First-principles data

DFT-LDA run on Cs₂H₆Si (space group Fm-3m), ε_[001] = +1%, uniaxial finished: theoretical bandgap energy = 2.1 eV
DFT (PBEsol) run on CrN₃VZr (space group P3m1) finished: theoretical bandgap energy = 0.0 eV
MS2 run on Al₄CuRu (space group P4/mmm), +2.25% equibiaxial strain in (001) finished: theoretical bandgap energy = 0.0 eV
HSE06 hybrid DFT run on Ba₂O₃V (space group C2/m) finished: theoretical bandgap energy = 1.3 eV
r²SCAN+D3(BJ)+SOC run on BaRh₂Sn (space group Pmmn) finished: theoretical bandgap energy = 0.0 eV
HLE17 run on CO2 (space group Pa-3), -1.5% uniaxial strain along [110] finished: theoretical bandgap energy = 8.4 eV
BEEF-vdW run on Al₂WZn (space group I-4m2) finished: theoretical bandgap energy = 0.0 eV
HSE06 hybrid DFT run on Ta4ReTe10 (space group Cm), -1% biaxial strain in the (001) plane finished: theoretical bandgap energy = 0.0 eV
r2SCAN meta-GGA run on C₇H₁₁NO₅ (space group P-1), ε_[010] = -2%, uniaxial finished: theoretical bandgap energy = 3.0 eV
HSE06 hybrid DFT run on Al₃Si₂Y₂ (space group C2/m), -3.6% equibiaxial strain in (100) finished: theoretical bandgap energy = 0.0 eV
v2-sregTM run on FeNbTa₂Zr₂ (space group C2/m) finished: theoretical bandgap energy = 0.0 eV
HSE06 hybrid DFT run on C₂N₂NbTi₃ (space group R3m) finished: theoretical bandgap energy = 0.0 eV
DFT (PBEsol) run on AgLaO₈SSe (space group P3m1), +1.2% equibiaxial strain in (0001) finished: theoretical bandgap energy = 2.4 eV
HSE06 hybrid DFT run on CoIr (space group Pm-3m), constrained to the IrAl lattice finished: theoretical bandgap energy = 0.0 eV
DFT-LDA run on InSc3N3Sb (space group P3m1) finished: theoretical bandgap energy = 0.0 eV
DFT-LDA run on Al₂Rb₂SSe₃ (space group Pm) finished: theoretical bandgap energy = 2.6 eV